intermetallic SrScHfPt2, thin (100)-oriented layer, roughly 9 angstroms thick by BEEF-vdW -> WF 3.61 eV
intermetallic TiAg4 [I4/m, #87] by DFT (PBEsol) (remark: without LO-TO splitting) -> highest phonon wavenumber at q = 0 (without LO–TO splitting) 216 cm^-1
TiPd4Ni3Ge4 (titanium palladium nickel germanide) [P-42m, #111], (001) slab, 12.8 Å thick by DFT (r2SCAN) -> magnetic moment 0.08 Bohr magnetons per atom
AgC4N3 [Ima2, #46], bromine incorporated on the silver sublattice (BrAg), 1/4 substitution by HISS -> theoretical largest energy gap near the Fermi level 3.643 eV, theoretical occupied-unoccupied gap 3.643 eV
Sr2AsCl [R-3m, #166] by hybrid DFT (HSE06) -> theoretical largest energy gap near the Fermi level 2.026 eV, theoretical occupied-unoccupied gap 2.026 eV
intermetallic AuCu5Zn2 [Pbam, #55], nickel incorporated on the gold sublattice (NiAu), 1/4 substitution by hybrid DFT (HSE06) -> average DOS within approximately ±0.4 eV of the Fermi level 0.225 states/eV per atom
RbCoCl3 (rubidium cobalt chloride) [P63/mmc, #194], copper incorporated on the cobalt sublattice (CuCo), 1/6 substitution by DFT (PBEsol) -> average DOS within approximately ±0.4 eV of the Fermi level 0.647 states/eV per atom, spin polarization P close to the Fermi level -72.68 %, total spin magnetic moment of the cell 16 μB, max. atomic spin moment ms 2.499 μB
(100) intermetallic BaAuIn3 surface [I4mm, #107], 4.7 Å thick by DFT (PBEsol) -> WF 3.65 eV
Hf4InC2As [P-6m2] by DFT (PBEsol) (remark: without LO-TO splitting) -> highest phonon wavenumber at q = 0 (without LO–TO splitting) 589 cm^-1
intermetallic Ca4ZnSn2 [R-3m, #166], neutral hydrogen at an interstitial site (H_i), 28-atom simulation cell, with respect to the elemental phases by DFT-LDA (remark: doubtful: it includes the strain energy of another functional's geometry) -> E_f 0.19 eV
(010) ordered Hg0.2Zn0.8S0.4Te0.6 surface [Cm, #8], 8.3 Å thick by HISS+SOC -> electron affinity 3.36 eV
TlCoB2O6 [R-3, #148], rhodium incorporated on the cobalt sublattice (RhCo), 1/4 substitution by hybrid DFT (HSE06) (remark: doubtful: it includes the strain energy of another functional's geometry) -> substitutional energy 0.75 eV
intermetallic Pd2PtNi5 [Cmmm, #65] by MACE-MPA-0 (machine-learned potential) -> isotropic shear modulus μ (Hill approximation) 79.42 GPa, Hill-averaged Young's modulus 209.8 GPa, highest phonon frequency at q = 0 for the cell used in the calculation 234.1 cm^-1, E_mix (ref. Pt3Ni5 and Pd3Ni5, both Cmmm) 3.740 meV atom⁻¹, VRH Poisson's ratio 0.321, longitudinal wave speed cL in a polycrystal 5.134 km/s
In3B3P5As [P3m1, #156], gallium incorporated on the boron sublattice (GaB) (next to 3 As and 1 P), 1/9 substitution by DFT-LDA (remark: doubtful: it includes the strain energy of another functional's geometry) -> substitutional energy -1.21 eV
(110) intermetallic ScAgCuIn surface [F-43m, #216], 13.8 Å thick by hybrid DFT (HSE06) -> theoretical Eg 0.00 eV
Ta3WRu2 [P4/mmm], neutral Ru vacancy, 24-atom cell by DFT (r2SCAN) -> average outward displacement of the defect's nearest neighbors -0.032 Å, maximum change in position of a host atom 0.057 Å